- Cd₄Au₂Ag in R3̄m: r2SCAN meta-GGA mean Bader basin volume (Ag) 18.1 Å³, mean Bader basin volume (Au) 23.8 Å³, mean Bader basin volume (Cd) 19.3 Å³